Computed values

rhombohedral MnCuF6 (space group R-3), cell parameters taken from MnAgF6; CHGNet 0.3.0 (machine-learned potential); frequency of the lowest Γ-point optical mode (negative values denote imaginary frequencies): 66.92 1/cm
trigonal AgSnGaF6 (space group P312), external pressure of 20 GPa; HSE06+BSE; EB of the lowest-lying direct exciton: 0.710 eV; photon energy of the first optically allowed exciton resonance: 2.329 eV